Calculated properties

compound  space group  case  functional  remark  result
Au3 Ga1 In1 Sb1  #11  -  DFT (LDA)  -  density of electronic states g(E) within roughly 0.4 eV on either side of the Fermi level 0.396 states/eV per atom
N3 Nb1 Ti1 W1  #174  neutral W antisite on the Ti site (W_Ti), 36-atom host supercell  BEEF-vdW  -  density of electronic states g(E) within roughly 0.4 eV on either side of the Fermi level 0.157 states/eV per atom
Al1 Ti2 W1  #123  -  optB86b-vdW  -  density of electronic states g(E) within roughly 0.4 eV on either side of the Fermi level 0.680 states/eV per atom
omega-titanium  -  Zr at a substitutional site (Zr_Ti) (14-fold site), substituted fraction x = 1/36  HSE03  -  density of electronic states g(E) within roughly 0.4 eV on either side of the Fermi level 0.764 states/eV per atom
Ta2 Ti1  #139  -  r2SCAN+SOC  -  density of electronic states g(E) within roughly 0.4 eV on either side of the Fermi level 1.546 states/eV per atom
paramontroseite vanadium(IV) oxide  -  Fe at the vanadium position (Fe_V), substituted fraction x = 1/8  WC  -  density of electronic states g(E) within roughly 0.4 eV on either side of the Fermi level 0.605 states/eV per atom; spin polarization P close to the Fermi level 34.90 %; cell spin magnetic moment 9.248 μB; largest local magnetic moment (spin contribution) 3.374 μB
Cr1 Mo1 Sc2  #99  neutral Mo-site vacancy (V_Mo), 32-atom host supercell  r2SCAN+rVV10  -  density of electronic states g(E) within roughly 0.4 eV on either side of the Fermi level 0.999 states/eV per atom
Heusler MnCo₂Si  -  Sc at the Co position (Sc_Co), substituted fraction x = 1/16  WC  doubtful: the average over energy may be far from the value at the Fermi level itself, and can even change the other way  density of electronic states g(E) within roughly 0.4 eV on either side of the Fermi level 0.415 states/eV per atom; spin polarization P close to the Fermi level 30.42 %
Cu1 Ni1 Sn6  #148  -  r2SCAN+SOC  -  density of electronic states g(E) within roughly 0.4 eV on either side of the Fermi level 0.420 states/eV per atom
Ge1 Mg3 Pt12  #123  Mn at the Mg position (Mn_Mg) (site 1 of 2), substituted fraction x = 1/6  DFT-r2SCAN  -  density of electronic states g(E) within roughly 0.4 eV on either side of the Fermi level 0.662 states/eV per atom; spin polarization P close to the Fermi level 3.21 %; cell spin magnetic moment 3.903 μB; largest local magnetic moment (spin contribution) 4.122 μB
Nb3V8Al  P3m1  Ta substituting for V (site 2 of 4), 1 in 24  r2SCAN+SOC  -  density of electronic states g(E) within roughly 0.4 eV on either side of the Fermi level 1.073 states/eV per atom
Mo10 P1 Si5  #5  neutral Si-site vacancy (V_Si) (next to 10 Mo), 32-atom host supercell  BEEF-vdW  -  density of electronic states g(E) within roughly 0.4 eV on either side of the Fermi level 0.683 states/eV per atom
Ag1 O2 Sr1  #123  Cu at the Ag position (Cu_Ag), substituted fraction x = 1/8  DFT-r2SCAN  -  density of electronic states g(E) within roughly 0.4 eV on either side of the Fermi level 0.142 states/eV per atom
Ag6 Mg5 Y1  #10  -  DFT-HSE06  -  density of electronic states g(E) within roughly 0.4 eV on either side of the Fermi level 0.296 states/eV per atom
Pt1 Ta3  #223  -  SCAN  doubtful: the average over energy may be far from the value at the Fermi level itself, and can even change the other way  density of electronic states g(E) within roughly 0.4 eV on either side of the Fermi level 0.920 states/eV per atom
ScHfPt4Si2  Amm2  -  DFT-PBEsol  -  density of electronic states g(E) within roughly 0.4 eV on either side of the Fermi level 0.331 states/eV per atom